DFT results

Within r²SCAN+U, CuCoF5 [C2/c] is found to have a volume of 12.5 Å³/atom.
Rb2CuPS4 [Fddd] was studied in r²SCAN+rVV10, where its volume equals 26.3 Å³/atom.
Within r2SCAN, ZrPtAl2 [Cmcm] is found to have a volume of 17.1 Å³/atom.
CuGa5 [I4/mcm] was studied in r2SCAN, where its volume equals 16.6 Å³/atom.